First-principles data

When Cu_i–Ca_Hf in baddeleyite-type HfO2 (charge +2, spin 1/2, about C1 symmetry, nucleus: O with 3 Hf at 2.02 to 2.11 Å, 4.91 Å from the atom with the most spin) is calculated with DFT-HSE06, the ¹⁷O principal hyperfine coupling constant (smallest in magnitude) is 0.39 MHz, the ¹⁷O principal hyperfine coupling constant (middle by magnitude) is 0.61 MHz, the oxygen-17 hyperfine interaction tensor eigenvalue farthest from zero is -10.0 MHz and the core-polarization contribution to the ¹⁷O isotropic hyperfine coupling constant is 2.90 MHz. When Hf_Si–Ge_Si in low quartz (SiO2) (charge -1, spin 1/2, about C1 symmetry, nucleus: O with 1 Si at 1.59 Å and 1 Ge at 1.81 Å, 1.81 Å from the atom with the most spin) is calculated with DFT-HSE06 (remark: a lower, rearranged state exists), the ¹⁷O principal hyperfine coupling constant (smallest in magnitude) is -44.9 MHz, the ¹⁷O principal hyperfine coupling constant (middle by magnitude) is -45.1 MHz, the oxygen-17 hyperfine interaction tensor eigenvalue farthest from zero is -66.4 MHz and the core-polarization contribution to the ¹⁷O isotropic hyperfine coupling constant is 4.69 MHz. We ran DFT-HSE06 on Y_Al–C_Al in alpha-Al2O3 (charge +2, spin 1/2, about C1 symmetry, nucleus: O with 4 Al at 1.88 to 2.05 Å, 2.34 Å from the atom with the most spin) and found that its ¹⁷O principal hyperfine coupling constant (smallest in magnitude) is 1.61 MHz, its ¹⁷O principal hyperfine coupling constant (middle by magnitude) is 1.81 MHz, its oxygen-17 hyperfine interaction tensor eigenvalue farthest from zero is -115 MHz and its core-polarization contribution to the ¹⁷O isotropic hyperfine coupling constant is 32.5 MHz. When Ru on Zr's site in monoclinic ZrO2 (space group P21/c) (charge +1, spin 3/2, about C1 symmetry, nucleus: O with 1 Ru at 1.91 Å and 2 Zr at 2.26 to 2.27 Å, 1.91 Å from the atom with the most spin) is calculated with DFT-HSE06, the ¹⁷O principal hyperfine coupling constant (smallest in magnitude) is -6.23 MHz, the ¹⁷O principal hyperfine coupling constant (middle by magnitude) is 8.17 MHz, the oxygen-17 hyperfine interaction tensor eigenvalue farthest from zero is -19.0 MHz and the core-polarization contribution to the ¹⁷O isotropic hyperfine coupling constant is 9.54 MHz. When Y on Zr's site in HfZrO4 (space group Pc) (polar orthorhombic phase, Hf and Zr in alternate (001) planes, charge +1, spin 1, about C1 symmetry, nucleus: O with 2 Hf at 2.06 to 2.34 Å, 1 Zr at 2.18 Å and 1 O at 2.34 Å, 2.93 Å from the atom with the most spin) is calculated with DFT-HSE06 (remark: a lower, rearranged state exists), the ¹⁷O principal hyperfine coupling constant (smallest in magnitude) is 1.40 MHz, the ¹⁷O principal hyperfine coupling constant (middle by magnitude) is 5.50 MHz, the oxygen-17 hyperfine interaction tensor eigenvalue farthest from zero is -72.9 MHz and the core-polarization contribution to the ¹⁷O isotropic hyperfine coupling constant is 23.3 MHz.